r²SCAN+rVV10 predicts that PH3 adsorbed on H-terminated Si(100)-(2×1) with one H per dimer atom (coverage 0.85 × 10¹⁴ cm⁻², molecular state) has a shortest nonbonded P···H distance between adsorbate P and surface H of 2.85 angstrom and a largest P-H bond length change, adsorbed minus free molecule of -0.002 angstrom.